First-principles data

We ran DFT (r2SCAN) on Au3Os2Nb4Ta6 (Cmmm) and found that its density is 15.56 g/cm³, its energy above competing phases is 156 meV/atom, its cohesive energy is 6.80 eV/atom and its states at Fermi level is 0.88 per eV per atom.

When Cr3CN (Cmcm) (no spin) is calculated with DFT (r2SCAN), the density is 6.96 g/cm³, the cohesive energy is 4.71 eV/atom and the states at Fermi level is 0.905 per eV per atom.